Computed values

Within PBE0-D3(BJ) on r²SCAN+rVV10 geometries, the reaction Ga-O + NH3 → Ga-NH2 + H-O of one molecule with one Ga-O bond in Ga2O3 (amorphous) (one typical bond, r = 2.01 Å, θ(Ga–O–Ga) = 112°/136° to it, nearest neighbors of attacked Ga: 6 O, of leaving O: 3 Ga) (remark: barely checked against measurements; a learned potential made the glass; other bonds change too; probably about 0.2 eV too low, to judge by coupled cluster on molecules; the search is unsure in glasses with a metal; a higher saddle may lie on the way) is found to have an activation barrier (from the molecule's lowest state beside the bond) of 1.02 eV. the 6-cation-layer unsupported (010) slab of polar Pmn2_1 HfO2 (H2O adsorbed on both surfaces at 1 per 26 Å² each, indexed to lattice parameters 3.4, 5.1 and 3.8 Å) was studied in r²SCAN on r²SCAN+rVV10 geometries (remark: not checked against measurements; sensitive to the arrangement of H), where its magnitude of the difference between its faces' vacuum levels equals 0.01 eV.